Computed values

Calculations on Sr2Pd7ZnP3 (I-4m2) with r2SCAN yield a Pd–P nearest-neighbor distance of 2.36 Å, a nearest-neighbour Pd–Pd distance of 2.72 Å, a Pd–Zn nearest-neighbor distance of 2.72 Å and a Sr–P nearest-neighbor distance of 3.10 Å. Calculations on intermetallic CrFe3Pd6 (#11) with r2SCAN yield a total magnetic moment per atom of 1.13 μB/atom. Calculations on AlGdCO (#166) with HSE06 yield a calculated direct band gap of 0.80 eV. With HSE06, we obtain for ZnCaGe2N4 (#82) a calculated bandgap of 3.08 eV. Calculations on CuClF10 (#14) with r2SCAN+rVV10 yield a distance to the convex hull of 102 meV per atom, a cohesion energy of 2.03 eV/atom and a D_calc of 3.16 g/cm³. Calculations on manganese palladium sulfide (MnPd5S) (#123) with r2SCAN yield an electric field gradient (EFG) Vzz at manganese nuclei of -0.16 ×10²¹ V/m², a Mn-site field-gradient asymmetry parameter of 0.00, an absolute value of eQV_zz/h at the manganese nucleus of 1.28 MHz, a highest ν_NQR(Mn) of 0.385 MHz, an electric field gradient (EFG) Vzz at sulfur nuclei of 0.67 ×10²¹ V/m² and a S-site field-gradient asymmetry parameter of 0.00. With r2SCAN+rVV10, we obtain for zinc indium tin antimonide (ZnIn2SnSb4) (#121) a distance to the convex hull of 5 meV per atom, a cohesion energy of 2.84 eV/atom, a D_calc of 5.69 g/cm³ and a formation energy per atom including spin-orbit coupling of -0.138 eV/atom. Calculations on ordered Mg0.75Hg0.25Cl2 (#166) with r2SCAN+rVV10 shifted to the HSE06 gap yield a refractive index at 589 nm (E ⊥ c) of 1.83 and a refractive index along the c axis at 589 nm of 1.78. With r2SCAN, we obtain for intermetallic Sc3Cu4Sn4 (#71) an occupation n_3d per Sc atom of 1.9, an occupied Sc 3d band center relative to the Fermi level of -1.87 eV, an occupation n_3d per Cu atom of 9.7, an occupied Cu 3d band center relative to the Fermi level of -3.45 eV, an occupation n_5s per Sn atom of 1.4 and an occupied Sn 5s band center relative to the Fermi level of -8.08 eV. Calculations on strontium copper arsenide (SrCu5As3) (#63) with r2SCAN yield a ħω_p of 3.46 eV, a Fermi velocity vF (rms) of 4.72 ×10⁵ m/s, a ρ0λ product of 20.7 ×10⁻¹⁶ Ω m², a minimum plasma energy ħω_p of 2.25 eV, a maximum plasma energy ħω_p of 4.41 eV and a resistivity scaling figure of merit ρλ for the best axis of 13.1 ×10⁻¹⁶ Ω m². Calculations on Ca2Pd9Sn3 (Cmcm) with r2SCAN yield an average QTAIM atomic volume of Ca of 13.4 Å^3, an average QTAIM atomic volume of Pd of 19.5 Å^3 and an average QTAIM atomic volume of Sn of 18.1 Å^3. With r2SCAN, we obtain for La3MgP2N6 (P-3m1) a worst-axis resistivity scaling figure of merit ρ0 × λ of 214 ×10⁻¹⁶ Ω m². Calculations on sodium iron bromide (NaFe3Br9) (#9) with r2SCAN+U+rVV10 yield a ΔEf of -0.78 eV/atom. With r2SCAN+U, we obtain for gallium chromium oxide (GaCr2O6) (#136) a mean imaginary part of the interband dielectric function from 800 to 2500 nm of 14. With r2SCAN, we obtain for intermetallic ScMnCo4 (#216) a ΔEf of -0.24 eV/atom. Calculations on Li3Hg (Fm-3m) with r2SCAN yield a real relative permittivity (n² − k²) at 633 nm of -15 and an imaginary part of the relative permittivity at 633 nm of 3.5.